First-principles data

DFT-r2SCAN gives RbFeH4 (space group No. 12) a convex hull distance ΔE_hull of 72 meV/atom, a cohesive energy of 2.49 eV atom⁻¹ and a density of 3.21 g/cm³.